Calculated properties

- Y$_2$TiO$_7$ (P-1): r²SCAN+rVV10 formation energy per atom -2.97 eV per atom
- SnCoF$_7$ (P2$_1$): r²SCAN+U+rVV10 total magnetic moment per atom 0.00 μ_B/atom
- LiAl(SeO4)2 (P-4, No. 81): r2SCAN formation energy per atom -1.41 eV per atom
- AlGa$_2$Co$_2$ (P-3m1): r2SCAN (remark: the magnetic order is undecided) total magnetic moment per atom 0.23 μ_B/atom
- CuNiFeKrS4 (P21/m): r²SCAN+rVV10 largest atomic magnetic moment 3.09 μB, volume magnetization μ$_{0M}$ 0.00 T, magnitude of the spin polarization at the Fermi level 0.00 %, ferromagnetic stabilization energy relative to the lowest competing magnetic order -79 meV per magnetic atom
- Nb12MoSn3 (Pmmm): r2SCAN ρ$_{calc}$ 8.85 g/cm3, decomposition energy (negative if stable) -5 meV atom⁻¹, E$_{coh}$ 5.98 eV per atom, D(E$_F$) 0.82 per eV per atom
- ZnNi3S4 (Pmn21): r²SCAN+rVV10 largest atomic magnetic moment 1.28 μB, volume magnetization μ$_{0M}$ 0.00 T
- tetragonal HfO$_2$: r2SCAN theoretical bandgap energy 5.26 eV; vs expt.: HfO2 (monoclinic, P21/c): band gap 6.0 eV (approximate)